DFT results

formula & space group & system & method & remark & electron work function [eV] \\
\hline
Mn3Ga4 & R-3m & (0001) surface, 6.5 Å film & HISS & doubtful & 4.9 \\
(110)-oriented tetragonal Ta$_3$W$_2$Mo surface & P4/mmm, No. 123 & 6.8 Å slab & SCAN+rVV10 & - & 4.9 \\
NbMo$_2$Se$_4$Te$_2$ & - & 2D sheet & PBEsol & - & 5.1 \\
V2Mo5 & C2/m & (100) surface, 9.6 Å film & LDA & - & 4.4 \\
Co2Se3 & R-3c & (0001) surface, 5.2 Å film & PBEsol & - & 5.3 \\
Sr2TaO4 & I4/mmm & (100) surface, 10.0 Å film & r2SCAN & - & 2.8 \\
(100)-oriented tetragonal V$_5$Ga$_3$ surface & I-4m2, No. 119 & 9.1 Å slab & PBEsol & - & 4.5 \\
(11-20)-oriented trigonal Sc$_3$Zn$_2$Ga surface & P-3m1, No. 164 & 4.7 Å slab & HSE06 & - & 3.7 \\
(101)-oriented tetragonal TiNb$_2$B$_2$ surface & P4/mbm, No. 127 & 11.5 Å slab & PBEsol & - & 3.7 \\
TbNi2P2 & I4/mmm & (100) surface, 7.7 Å film & PBEsol & - & 3.9 \\
(100)-oriented orthorhombic Ag$_4$Al$_3$ surface & Immm, No. 71 & 7.6 Å slab & HSE03 & - & 4.2 \\
(11-20)-oriented rhombohedral NiTeS$_2$ surface & R-3m, No. 166 & 6.8 Å slab & LDA & - & 5.5 \\
(100)-oriented tetragonal HfZrCoSi$_2$ surface & I-4m2, No. 119 & 3.8 Å slab & PBEsol & - & 3.7 \\
(110)-oriented tetragonal Hf$_2$ZrNi surface & P4/mmm, No. 123 & 6.7 Å slab & LDA & - & 4.1 \\
(110)-oriented tetragonal V$_3$Al surface & P4/mmm, No. 123 & 10.8 Å slab & HSE06 & - & 4.7 \\
(11-20)-oriented trigonal RbMnVCl$_6$ surface & P312, No. 149 & 12.6 Å slab & LDA & - & 5.4 \\